Calculated properties

At the DFT-LDA level, the (001) surface of FeB-type TiSi (film thickness 7.4 Å) shows a γ_surf of 2.86 J m-2.
According to PET-OMAD-S (machine-learned potential), the (11-20) surface of Si2CGe (space group P3m1, trigonal) (film thickness 5.1 Å) has a γ_surf of 0.74 J m-2.
At the DFT (PBE) level, ordered Ga0.8Al0.2As (space group R3m, rhombohedral) shows a harmonic mean of the directional hole effective masses of 0.066 m₀, a Hill shear modulus of 40.50 GPa, a Hill-averaged Young's modulus of 99.84 GPa, a polycrystalline Poisson's ratio ν (Hill average) of 0.233 and an empirically estimated Vickers hardness of 6.116 GPa.
At the LAK level, a substitutional indium impurity at the aluminum site (next to 8 Al, 2 Ti and 2 W) in TiWAl6 (space group C2/m, monoclinic) (1/18 substitution) (remark: doubtful: it includes the strain energy of another functional's geometry) shows an energy of substitution of 1.43 eV.
According to MACE-MPA-0 (machine-learned potential), the (10-10) surface of Sc2Al (space group P63/mmc) (4.2 Å film) has a γ_surf of 1.34 J m-2.
According to HSE03, a neutral oxygen vacancy (site 1 of 8) in ordered Hf0.25Ti0.75O2 (space group Cm, monoclinic) (cell size N_atoms = 36) (remark: doubtful) has a total spin magnetic moment of the cell of 2 Bohr magnetons.
According to PW91, the (110) surface of zinc-blende CuBr (film thickness 3.9 Å) has an electron affinity of 3.03 eV.
According to DFT (PBEsol), the (110) surface of zinc-blende GaBi (space group F-43m) (11.2 Å film) (remark: doubtful) has a density of states N(E) averaged over approximately EF ± 0.2 eV of 0.053 states/eV per atom.
At the HSE06@PBE level, the (110) surface of chalcopyrite AgGaSe2 (space group I-42d) (8.6 Å film) shows a calculated minimum vertical band gap of 2.214 eV. Measurements on bulk AgGaSe2 (chalcopyrite, I-42d) find a band gap of 1.8 eV (298 K).
At the DFT (PBEsol) level, Fe2MoNi2 (space group C2/m, monoclinic) shows a net magnetization of 1.04 μB/atom.
At the DFT-LDA level, a freestanding sheet of TiSnS4 (space group C2/m, monoclinic) (3-layer slab) (remark: doubtful) shows a density of states N(E) averaged over approximately EF ± 0.2 eV of 0.199 states/eV per atom.
According to PBE+D3(BJ), the (11-20) surface of LiBSe2 (space group P3m1) (8.8 Å film) has an ionisation energy of 4.43 eV.